Calculated properties

r2SCAN predicts that Au2IrSc3 [P4/mmm] has an interband imaginary permittivity ε″ at 3 eV of 6.7 and an interband imaginary permittivity ε″ at 5 eV of 9.9.
r2SCAN gives AuAgSr4N2 [Amm2] an interband imaginary permittivity ε″ at 3 eV of 7.9 and an interband imaginary permittivity ε″ at 5 eV of 4.0.
r2SCAN predicts that La2PtAg [P21/m] has an interband imaginary permittivity ε″ at 0.5 eV of 57, an interband imaginary permittivity ε″ at 0.75 eV of 35, an interband imaginary permittivity ε″ at 1 eV of 26, an interband imaginary permittivity ε″ at 1.25 eV of 21, an interband imaginary permittivity ε″ at 1.5 eV of 17 and an interband imaginary permittivity ε″ at 2 eV of 10.
r2SCAN predicts that TaTiB [Cmcm] has an interband imaginary permittivity ε″ at 3 eV of 16 and an interband imaginary permittivity ε″ at 5 eV of 12.
r2SCAN gives RhLa2Sr [P63/mmc] an interband imaginary permittivity ε″ at 3 eV of 9.4 and an interband imaginary permittivity ε″ at 5 eV of 4.7.
r2SCAN predicts that Sr2Pd4PtSn3 [P-4m2] has an interband imaginary permittivity ε″ at 0.5 eV of 72, an interband imaginary permittivity ε″ at 0.75 eV of 38, an interband imaginary permittivity ε″ at 1 eV of 25, an interband imaginary permittivity ε″ at 1.25 eV of 16, an interband imaginary permittivity ε″ at 1.5 eV of 14 and an interband imaginary permittivity ε″ at 2 eV of 11.
r2SCAN predicts that Zn9Cu4Ba [I4/mcm] has an interband imaginary permittivity ε″ at 0.5 eV of 117, an interband imaginary permittivity ε″ at 0.75 eV of 74, an interband imaginary permittivity ε″ at 1 eV of 41, an interband imaginary permittivity ε″ at 1.25 eV of 27, an interband imaginary permittivity ε″ at 1.5 eV of 23 and an interband imaginary permittivity ε″ at 2 eV of 20.
r2SCAN gives In2RhMg3 [Cmmm] an interband imaginary permittivity ε″ at 3 eV of 11 and an interband imaginary permittivity ε″ at 5 eV of 3.5.
r2SCAN gives AlPt3Sr2Si4 [P-4m2] an interband imaginary permittivity ε″ at 3 eV of 9.1 and an interband imaginary permittivity ε″ at 5 eV of 7.5.
r2SCAN gives Rh3NdSi2 [P6/mmm] an interband imaginary permittivity ε″ at 3 eV of 11 and an interband imaginary permittivity ε″ at 5 eV of 6.5.
r2SCAN gives GaNb4C2 [R-3m] an interband imaginary permittivity ε″ at 0.5 eV of 32, an interband imaginary permittivity ε″ at 0.75 eV of 32, an interband imaginary permittivity ε″ at 1 eV of 29, an interband imaginary permittivity ε″ at 1.25 eV of 23, an interband imaginary permittivity ε″ at 1.5 eV of 23 and an interband imaginary permittivity ε″ at 2 eV of 26.
r2SCAN predicts that Al3ZnPd [Cmce] has an interband imaginary permittivity ε″ at 0.5 eV of 123, an interband imaginary permittivity ε″ at 0.75 eV of 65, an interband imaginary permittivity ε″ at 1 eV of 39, an interband imaginary permittivity ε″ at 1.25 eV of 29, an interband imaginary permittivity ε″ at 1.5 eV of 40 and an interband imaginary permittivity ε″ at 2 eV of 42.
r2SCAN predicts that AuScY [Pnma] has an interband imaginary permittivity ε″ at 0.5 eV of 37, an interband imaginary permittivity ε″ at 0.75 eV of 27, an interband imaginary permittivity ε″ at 1 eV of 27, an interband imaginary permittivity ε″ at 1.25 eV of 25, an interband imaginary permittivity ε″ at 1.5 eV of 25 and an interband imaginary permittivity ε″ at 2 eV of 15.
r2SCAN predicts that CoInSn3 [C2/m] has an interband imaginary permittivity ε″ at 3 eV of 22 and an interband imaginary permittivity ε″ at 5 eV of 5.4.
r2SCAN gives InPdY [Pnma] an interband imaginary permittivity ε″ at 0.5 eV of 52, an interband imaginary permittivity ε″ at 0.75 eV of 45, an interband imaginary permittivity ε″ at 1 eV of 39, an interband imaginary permittivity ε″ at 1.25 eV of 29, an interband imaginary permittivity ε″ at 1.5 eV of 24 and an interband imaginary permittivity ε″ at 2 eV of 18.
r2SCAN gives Ru3Nb2Ca [P4/mmm] an interband imaginary permittivity ε″ at 3 eV of 22 and an interband imaginary permittivity ε″ at 5 eV of 14.